DFT results

Calculations on MoO2Cl2 adsorbed on a full inhibitor layer of butyl(dimethylamino)dimethylsilane (bound by SiMe2(nBu)(NMe2) + H* → SiC6H15* + C2H7N; 2.1 per nm²) on amorphous SiO2 with 4.1 OH/nm² (simulation cell cross-section 1.45 nm²) with optB88-vdW//r²SCAN+rVV10 (remark: not checked against measurements; one patch of a glass that a learned potential made; the slab has a lower form) yield an adsorption energy for molecular (undissociated) adsorption, negative if favorable of -0.68 eV.